First-principles data

* β-Si₃N₄(0001) surface terminated with 6.0 NH₂ and 6.0 NH per nm², band of the symmetric N-H stretch of hydrogen-bonded NH2 bonded to Si (the lower in wavenumber of 2 such; 2 modes per cell) at the reacting site after the step N-MoF5* + NH3 → N-MoF4(NH2)* + HF (earlier: MoF6 binds at N-H and loses F as HF; one surface proton had also moved), 1.5 nm² cell: rev-vdW-DF2 (remark: the product may have lower forms) mean length of the bonds involved in the stretch 1.024 Å
* the gas-phase reaction WCl2(OH)4 → WCl2(OH)3 + OH: ωB97M(2)//PBE0-D3(BJ) (remark: not checked against measurements) DH_298 (bond dissociation enthalpy) 312.8 kJ mol⁻¹
* gas-phase SnCl₃⁺ production via e⁻ + SnCl₃(OAc) → SnCl₃⁺ + OAc + 2e⁻: PBE0-D3(BJ)//ωB97X-D3(BJ) (remark: not checked against measurements) 0 K thermochemical threshold energy 12.06 eV
* the reaction SiHOC(CH3)(CHC(CH3)(O))* → SiOC(CH3)(CHC(CH3)(O))* + H* on Si-terminated MnP-type RhSi(011) (axes b < a < c): optB88-vdW//rev-vdW-DF2 (remark: not checked against measurements) reaction energy at infinite separation of the adsorbed species 0.55 eV
* aqueous Si-F bond hydrolysis in the fluorinated SiO₂ cluster model Si(OSiH₃)₃-F with HF assistance, 3 further explicit waters, etchant at 1 mol/L, associative path: DLPNO-CCSD(T)/CBS//B3LYP-D4 plus ωB97M-V/SMD solvation (remark: this method missed its lab check; the change with temperature is unreliable) log10 of the pseudo-first-order Eyring rate constant per bond in s⁻¹ at 80 °C and 1 mol/L etchant -3.6
* 2H-tungsten(IV) selenide (space group #194), Er on the W site: DD-RSH-CAM (remark: the carriers may be the host's own; this method missed its lab check; 4f levels left out) (0/1-) charge transition level above the VBM 0.42 eV, (0/1-) charge transition level below the CBM 1.08 eV, (1-/2-) charge transition level above the VBM 0.84 eV, (1-/2-) charge transition level below the CBM 0.67 eV
* HfCp(NMe2)3 adsorbed on W(110), with half a layer of O in threefold hollows (2×1), coverage 0.88 per nm², intact: vdW-DF2 (remark: not checked against measurements; at best metastable, as a reacted form is lower in r2SCAN+rVV10) binding energy to the surface (negative if bound) -0.73 eV
* interstitial H in non-crystalline In-Zn oxide of metal ratio In:Zn = 1:2, charge +1, as a hydroxyl whose O is bonded to Zn at 2.04 Å, In at 2.17 Å, In at 2.24 Å, with the next O 1.86 Å from H: DFT (r2SCAN) (remark: a learned potential made the glass; this method's wavenumbers just missed their lab check) harmonic O-H stretching frequency 3413 cm^-1, d_O-H 0.979 Å, Bader charge of H 0.59 e
* cluster of 6 rhodium atoms on the ruthenium (0001) surface with a quarter monolayer of oxygen ordered (2×2) in hcp hollow sites, lowest form found, unreacted with the surface: r²SCAN+rVV10 (remark: this method missed its lab check; a larger cell may hold a lower, longer shape; rests on an intact structure that is metastable against reacting with the surface; the slab's magnetism may be an artefact) E_form per atom (vs. bulk metal) 1.00 eV, Eb = (E_slab + n E_atom − E_cluster/slab)/n 4.79 eV, fragmentation energy, N → 4 + 2 atoms, both fragments adsorbed 1.53 eV, fragmentation energy, N → 3 + 3 atoms, both fragments adsorbed 1.13 eV
* a free-standing (100) film of 6 cation layers cut from polar orthorhombic (Pca21) HfO2, polar axis c, at -3% biaxial strain, bare: r²SCAN+rVV10 (remark: not checked against measurements) cation layer 1 effective coordination number (layers numbered from the surface, mean of top and bottom) 4.9, cation layer 2 effective coordination number (layers numbered from the surface, mean of top and bottom) 6.4, cation layer 3 effective coordination number (layers numbered from the surface, mean of top and bottom) 6.7
* aluminium antimonide, H on the Sb site: DD-RSH-CAM (remark: a further charge may be stable) highest stable charge state 2 e, lowest stable charge state -2 e
* Cu in place of one Si atom 3.0 Å below the Co/Si-terminated CoSi(100) surface: rev-vdW-DF2 (remark: this method missed its lab check on pure metals; the clean slab may be magnetic) substitutional energy of Cu at the Si site (μ_Cu and μ_Si from the pure solids) 1.66 eV
* polycrystalline CsCl-type RhAl wire with 1 nm of insulating liner, trench twice as deep as wide, 295 K, diffuse walls, grains as long as the conductor is wide: PBEsol + a Boltzmann-Landauer line model (remark: not checked against measurements; some of the line model's inputs missed their lab checks; the grain boundaries' resistance may not be converged) normalized line resistance R/L for a 8 nm trench width 10100 Ω/μm, normalized line resistance R/L for a 10 nm trench width 4600 Ω/μm, normalized line resistance R/L for a 15 nm trench width 1200 Ω/μm, normalized line resistance R/L for a 20 nm trench width 486 Ω/μm, normalized line resistance R/L for a 50 nm trench width 32.9 Ω/μm, normalized line resistance R/L for a 12 nm trench width 2490 Ω/μm
* cubic boron nitride, F on the N site, neutral: PBEsol (partly with r²SCAN force constants) + T-matrix (remark: not checked against measurements; from a small supercell, whose images affect the defect strongly; rough, as a distortion around the defect is nearly unstable) resonance frequency for phonon scattering 5.1 THz
* beta-Ga2O3 (space group C2/m), Cr on Ga's site, charge +2, spin 1/2, on the Ga site with 4 O at a mean 1.84 Å, about Cs symmetry, nucleus: O with 1 Cr at 1.69 Å and 1 Ga at 2.14 Å, 1.69 Å from the atom with the most spin: r²SCAN on HSE06 geometries spin density integrated over the atom's Voronoi cell -0.008 electrons
* O⁻ + PtCl⁺ ion-pair channel of gas-phase PtOCl under electron impact: r²SCAN-D4//ωB97X-D3(BJ) (remark: not checked against measurements; a ground state's spin is unsure) 0 K thermochemical threshold energy 12.61 eV
* the gas-phase reaction Cu2I2 → 2 CuI: ωB97M(2)//PBE0-D3(BJ) (remark: not checked against measurements) ΔH_diss(298 K) 247.5 kJ mol⁻¹
* C₂H₆ precursor or reactant on a dried a-SiO₂ film surface with strained, exposed Si and 1.4 free OH/nm², coverage 0.69 per nm², intact: RPBE-D3//r²SCAN+rVV10 (remark: the same calculation in r2SCAN+rVV10 missed its lab check; one small patch, and a learned potential made the glass; the surface is metastable, as it has a lower form) binding energy to the surface (negative if bound) -0.32 eV
* the gas-phase dissociation PMe2(NCO) → PMe2 + NCO: B2GP-PLYP-D3(BJ)//ωB97X-D3(BJ) (remark: not checked against measurements) energy required to break the bond at T = 0 K 3.95 eV
* ruthenium monoaluminide (space group #221), self-supporting film (orientation (110), thickness 2.95 nm), 14 atomic layers, with 7.9 O atoms/nm² adsorbed in an ordered layer on the top face: RPBE on rescaled r²SCAN geometries (remark: functionals differ widely on its moments) DOS at EF per conductor atom 0.874 states/(eV atom)
* polar o-ZrO₂ co-doped with cation-site Y (12.5%) and anion-site F (6.25%), stress-free, one quasi-random Zr28Y4O60F4 cell, single domain, axis 1 the long one and 3 along the polarization as counted from fluorite: DFT (PBEsol) (remark: not checked against measurements) C44 75 GPa, C55 77 GPa, C66 106 GPa
* low-density non-crystalline InGaZnO₄ (mass density 4.75 g/cm³), O atom (bonded to 1 In and 2 Ga at 1.84 to 2.28 Å), defect-free, quenched sample 2: HSE06 on r²SCAN geometries (remark: such values missed their lab check; a learned potential made the glass) ¹⁷O quadrupolar coupling constant C_Q 4.58 MHz
* disilicon dinitride oxide (space group #36), B on the Si site, charge -1, atom: Si with 1 O at 1.63 Å and 3 N at 1.71 to 1.74 Å, 2.8 Å from the defect: r²SCAN ΔSCF (remark: such values missed their lab check; the frozen core may make Si's shifts 10 to 20% too large) ΔEB(Si 2p) relative to the perfect crystal -0.88 eV, initial-state contribution to the Si 2p core-level shift relative to the perfect crystal -0.87 eV, core-hole screening component of the silicon 2p XPS chemical shift vs. the defect-free crystal -0.01 eV
* C15 Zn₂Zr (space group #227): optB88-vdW//rev-vdW-DF2 (remark: only collinear orders in a small cell were searched) total magnetization per formula unit 0.82 μ_B, largest site-resolved magnetic moment 0.69 μ_B